First-principles data

formula  symmetry  functional  bulk elastic modulus [GPa]
TaVPt<sub>4</sub>Ni<sub>2</sub>  C222  PET-OMat-S (machine-learned potential)  237